Calculated properties

YIr2GaSi (100) surface (P4/nmm), 6.1 Å film by r2SCAN+SOC => work function 4.31 eV
La8Al2Ge (001) surface (C2/m), 20.1 Å film by LDA => work function 2.98 eV